{"formula": "HfNbC2", "sg": "P-6m2", "xc": "DFT-PBE", "electronic density of states near the Fermi level (within about 0.2 eV) [states/eV per atom]": 0.513, "avg. Fermi velocity vF [10⁵ m/s]": 4.296, "Hill-averaged shear modulus GH [GPa]": 148.5, "Hill-averaged Young's modulus [GPa]": 374.9, "C11 [GPa]": 471.1, "C12 [GPa]": 139.2}
{"formula": "ZrTi₃(0001) slab", "sg": "P6₃/mmc", "case": "7.0 Å film", "xc": "rev-vdW-DF2", "electronic density of states near the Fermi level (within about 0.2 eV) [states/eV per atom]": 1.858}
{"formula": "KNi2Se2", "sg": "I4/mmm", "case": "(100) surface, 5.8 Å film", "xc": "BLYP", "electronic density of states near the Fermi level (within about 0.2 eV) [states/eV per atom]": 1.465}
{"formula": "TaB", "case": "(001) thin film, about 8 Å thick, with Nb for the outermost Ta", "xc": "BLYP", "remark": "doubtful", "electronic density of states near the Fermi level (within about 0.2 eV) [states/eV per atom]": 0.285}